First-principles data

Formula  Symmetry  Method  Calculated least direct gap by G0W0 with spin-orbit coupling [eV]  Calculated excess of the least direct gap over the band gap by G0W0 with spin-orbit coupling [eV]
strontium lanthanum aluminate  I4mm  G0W0@r2SCAN (with r2SCAN's spin-orbit coupling added)  5.67  0.22
SSnTe  P2_1/c  G0W0@r2SCAN (with r2SCAN's spin-orbit coupling added)  1.85  0.00
TeOF2  P21  G0W0@r2SCAN (with r2SCAN's spin-orbit coupling added)  6.76  0.03
bismuth ruthenium telluride (BiRuTe)  P2_1/c  G0W0@r2SCAN (with r2SCAN's spin-orbit coupling added)  0.84  0.30